Relaxed structures from a DFT study of these cases:
- perovskite KTaO3 with 2 Nb for Ta in 8 formula units; one quasi-random cell, stress-free
- perovskite KNbO3; stress-free

They can include metastable forms, forms that only their symmetry keeps from distorting, and reference structures, such as a clean host or a free molecule. Many lattices were held, and may come from another functional. Learned potentials proposed many of the starting structures, and made any amorphous part.

A crystal, started in the perovskite structure (K4NbTa3O12), loosely relaxed in PBEsol with the lattice free:
{"group": "Cmc2_1", "cell": {"a": 11.271, "b": 11.27, "c": 7.994}, "sites": [["K", "4a", 0, 0.2502, 0.5005], ["K", "4a", 0, 0.2503, 0.0004], ["K", "8b", 0.2497, 0.5, 0.5004], ["Nb", "4a", 0, 0.4985, 0.2591], ["O", "4a", 0, 0, 0.4974], ["O", "4a", 0, 0.5, 0.495], ["O", "8b", 0.1249, 0.1253, 0.2472], ["O", "8b", 0.125, 0.3748, 0.7458], ["O", "8b", 0.125, 0.3753, 0.2458], ["O", "8b", 0.1251, 0.1247, 0.7472], ["O", "8b", 0.25, 0.25, 0.9967], ["Ta", "4a", 0, 0, 0.7514], ["Ta", "8b", 0.2493, 0.2507, 0.751]]}

A crystal, started in the perovskite structure (K4NbTa3O12), relaxed in PBEsol with the lattice free:
{"group": "Cm", "cell": {"a": 11.281, "b": 11.278, "c": 3.993, "beta": 90.02}, "sites": [["K", "2a", 0.0014, 0, 0.9981], ["K", "2a", 0.0017, 0.5, 0.9988], ["K", "4b", 0.2513, 0.2503, 0.9985], ["Nb", "2a", 0.2549, 0.5, 0.4816], ["O", "2a", 0.2486, 0.5, 0.0079], ["O", "2a", 0.2497, 0, 0.0032], ["O", "4b", 0.1239, 0.3748, 0.5065], ["O", "4b", 0.1242, 0.1247, 0.5035], ["O", "4b", 0.3738, 0.3753, 0.5063], ["O", "4b", 0.3742, 0.1253, 0.5036], ["O", "4b", 0.499, 0.2507, 0.0046], ["Ta", "2a", 0.2514, 0, 0.4976], ["Ta", "4b", 0.003, 0.2516, 0.4983]]}

A crystal, started in the perovskite structure (K4NbTa3O12), relaxed in r2SCAN+rVV10 with the lattice free:
{"group": "Cm", "cell": {"a": 11.27, "b": 11.268, "c": 3.99, "beta": 90.02}, "sites": [["K", "2a", 0.0013, 0, 0.9986], ["K", "2a", 0.0013, 0.5, 0.9993], ["K", "4b", 0.251, 0.2501, 0.999], ["Nb", "2a", 0.2545, 0.5, 0.4813], ["O", "2a", 0.2488, 0.5, 0.0079], ["O", "2a", 0.2499, 0, 0.0028], ["O", "4b", 0.124, 0.3746, 0.5062], ["O", "4b", 0.1244, 0.1247, 0.5031], ["O", "4b", 0.3741, 0.3752, 0.5061], ["O", "4b", 0.3744, 0.1253, 0.5031], ["O", "4b", 0.4992, 0.2506, 0.0043], ["Ta", "2a", 0.2511, 0, 0.4983], ["Ta", "4b", 0.0026, 0.2516, 0.499]]}

A crystal, started in the perovskite structure (K4NbTa3O12), relaxed in LDA with the lattice free:
{"group": "P4mm", "cell": {"a": 7.912, "c": 3.961}, "sites": [["K", "4d", 0.2496, 0.2496, 0.9992], ["Nb", "1a", 0, 0, 0.4861], ["O", "1a", 0, 0, 0.0052], ["O", "1b", 0.5, 0.5, 0.002], ["O", "2c", 0, 0.5, 0.0035], ["O", "4e", 0, 0.2499, 0.5057], ["O", "4f", 0.25, 0.5, 0.5027], ["Ta", "1b", 0.5, 0.5, 0.4995], ["Ta", "2c", 0, 0.5, 0.4999]]}
